Calculations on RhCl3* + Si* → RhCl2* + SiCl* over Rh(111) at an Si precoverage of 9.9 per nm² (supercell area of 1.01 nm²) with harmonic transition-state theory on optB88-vdW//rev-vdW-DF2 (remark: the same calculation in rev-vdW-DF2 missed its lab check on clean surfaces' barriers; a bond is so stretched that an adsorbate may be little more than its pieces; it may split as it lands; may be too fast, as any rise to the separated fragments isn't counted) yield a log10 of the forward rate constant in site⁻¹ s⁻¹ at 200 °C and unit coverages of 6.1, a log10 of the forward rate constant in site⁻¹ s⁻¹ at 300 °C and unit coverages of 7.1 and a log10 of the forward rate constant in site⁻¹ s⁻¹ at 400 °C and unit coverages of 7.9.

With harmonic transition-state theory on r2SCAN+rVV10//rev-vdW-DF2, we obtain for the reaction Cu(dmap)* → Cu* + dmap* on Al/Cu-terminated η2-CuAl(001) (axes b < c < a) (dmap: 1-dimethylamino-2-propoxide) (remark: the same calculation in rev-vdW-DF2 missed its lab check on barriers; the surface itself rearranges; DFT didn't follow the whole path) a log10(k1/s⁻¹), forward step, T = 200 °C of 4.3, a log10(k1/s⁻¹), forward step, T = 300 °C of 5.8, a log10(k1/s⁻¹), forward step, T = 400 °C of 6.8 and a log10 kb (s⁻¹ per site, unit coverages) at 300 °C of 9.0.

With harmonic transition-state theory on optB88-vdW//rev-vdW-DF2, we obtain for the reaction Hf(N(CH3)2)2(NH2)(Cp)* → Hf(N(CH3)2)(NH2)(Cp)* + N(CH3)2* on Hf/N-terminated HfN(100) (remark: the same calculation in rev-vdW-DF2 missed its lab check on barriers) a log10(k1/s⁻¹), forward step, T = 200 °C of 8.1, a log10(k1/s⁻¹), forward step, T = 300 °C of 9.1, a log10(k1/s⁻¹), forward step, T = 400 °C of 9.8 and a log10 kb (s⁻¹ per site, unit coverages) at 300 °C of 3.7.

With harmonic transition-state theory on r2SCAN+rVV10//rev-vdW-DF2, we obtain for the reaction of Al(N(CH3)2)2* with ZrBr4* to Al(N(CH3)2)2Br* + ZrBr3* on the Al-terminated (110) face of D023 ZrAl3 (remark: the same calculation in rev-vdW-DF2 missed its lab check on barriers) a log10 of the forward rate constant in site⁻¹ s⁻¹ at 200 °C and unit coverages of 5.6, a log10 of the forward rate constant in site⁻¹ s⁻¹ at 300 °C and unit coverages of 6.8, a log10 of the forward rate constant in site⁻¹ s⁻¹ at 400 °C and unit coverages of 7.7 and a log10 kb (s⁻¹ per site, unit coverages) at 300 °C of 10.2.

Calculations on the reaction Ru(EtCp)(dmpd)* + O* → Ru(cyclo[C(CH2CH3)CCHCHCH])(dmpd)* + OH* on Ru(10-15) precovered with 5.9 O per nm² (1.69 nm² cell, dmpd: 2,4-dimethylpentadienyl) with harmonic transition-state theory on r2SCAN+rVV10//rev-vdW-DF2 (remark: the same calculation in rev-vdW-DF2 missed its lab check on clean surfaces' barriers; the layer rearranges into a higher form than its reference, and a lower one may exist; the barrier may be far too high, as the path may not begin at the reactant's lowest pose; the search may have missed a lower arrangement of the layer; may be too fast, as any rise to the separated fragments isn't counted) yield a log10 of the forward rate constant in site⁻¹ s⁻¹ at 200 °C and unit coverages of -2.9, a log10 of the forward rate constant in site⁻¹ s⁻¹ at 300 °C and unit coverages of -0.2 and a log10 of the forward rate constant in site⁻¹ s⁻¹ at 400 °C and unit coverages of 1.7.

With harmonic transition-state theory on optB88-vdW//rev-vdW-DF2, we obtain for the reaction Mo(CO)6* → Mo(CO)5* + CO* on Mo(321) (remark: the same calculation in rev-vdW-DF2 missed its lab check on barriers) a log10(k1/s⁻¹), forward step, T = 200 °C of 12.4, a log10(k1/s⁻¹), forward step, T = 300 °C of 12.4, a log10(k1/s⁻¹), forward step, T = 400 °C of 12.5 and a log10 kb (s⁻¹ per site, unit coverages) at 300 °C of 3.5.

Calculations on CH3OH* → CH3O* + H*, Ir(111), 2.5 Me-amd nm⁻² precoverage (1.61 nm² cell, Me-amd: N,N'-dimethylacetamidinate) with harmonic transition-state theory on rev-vdW-DF2 (remark: this method missed its lab check on clean surfaces' barriers) yield a log10(k1/s⁻¹), forward step, T = 200 °C of 6.1, a log10(k1/s⁻¹), forward step, T = 300 °C of 7.0, a log10(k1/s⁻¹), forward step, T = 400 °C of 7.7 and a log10 kb (s⁻¹ per site, unit coverages) at 300 °C of 8.8.

With harmonic transition-state theory on rev-vdW-DF2, we obtain for Al(N(CH3)2)2Cl* → Al(N(CH3)2)Cl* + N(CH3)2* on the Al/Ru-terminated RuAl(110) surface (remark: this method missed its lab check on barriers) a log10(k1/s⁻¹), forward step, T = 200 °C of 6.5, a log10(k1/s⁻¹), forward step, T = 300 °C of 7.6, a log10(k1/s⁻¹), forward step, T = 400 °C of 8.4, a log10 kb (s⁻¹ per site, unit coverages) at 300 °C of 9.8 and a common logarithm of the reaction probability per molecule striking the surface from the gas at 300 °C of 0.0.

With harmonic transition-state theory on optB88-vdW//rev-vdW-DF2, we obtain for the reaction Ti(cyclo[CCHCHCHCH])(CH3)2(Cp)* → Ti(CH3)2(Cp)* + cyclo[CCHCHCHCH]* on Si/Ti-terminated C54-TiSi2(131) (axes a < b < c) (remark: the same calculation in rev-vdW-DF2 missed its lab check on barriers; an adsorbate's ring lies on the surface, and has nearly left its metal) a log10(k1/s⁻¹), forward step, T = 200 °C of 4.3, a log10(k1/s⁻¹), forward step, T = 300 °C of 6.0 and a log10(k1/s⁻¹), forward step, T = 400 °C of 7.1.

Calculations on the reaction Al(dmap)I2* → Al(dmap)I* + I* on Al-terminated NiAl(100) (dmap: 1-dimethylamino-2-propoxide) with harmonic transition-state theory on RPBE//rev-vdW-DF2 (remark: no saddle, as the path falls straight to the products) yield a log10(k1/s⁻¹), forward step, T = 200 °C of 12.0, a log10(k1/s⁻¹), forward step, T = 300 °C of 12.1, a log10(k1/s⁻¹), forward step, T = 400 °C of 12.2, a log10 kb (s⁻¹ per site, unit coverages) at 300 °C of 7.2 and a common logarithm of the reaction probability per molecule striking the surface from the gas at 300 °C of 0.0.

With harmonic transition-state theory on r2SCAN+rVV10//rev-vdW-DF2, we obtain for the reaction cyclo[C(CH2CH3)(SiH3)CHCHCHCH]* → cyclo[C(CH2CH3)(SiH2)CHCHCHCH]* + H* on Co/Si-terminated CoSi2(110) (remark: the same calculation in rev-vdW-DF2 missed its lab check on barriers; the barrier may be too low, as DFT didn't follow the whole path; it probably has a faster way to split) a log10(k1/s⁻¹), forward step, T = 200 °C of -0.4, a log10(k1/s⁻¹), forward step, T = 300 °C of 1.8, a log10(k1/s⁻¹), forward step, T = 400 °C of 3.3, a log10 kb (s⁻¹ per site, unit coverages) at 300 °C of -3.2 and a common logarithm of the reaction probability per molecule striking the surface from the gas at 300 °C of -0.3.

With harmonic transition-state theory on rev-vdW-DF2, we obtain for Al(CH2CHCH2)Cl* → AlCl* + CH2CHCH2* on Al-terminated Ni2Al3(10-11) (remark: this method missed its lab check on barriers) a log10(k1/s⁻¹), forward step, T = 200 °C of 5.5, a log10(k1/s⁻¹), forward step, T = 300 °C of 7.0, a log10(k1/s⁻¹), forward step, T = 400 °C of 8.0 and a log10 kb (s⁻¹ per site, unit coverages) at 300 °C of 3.5.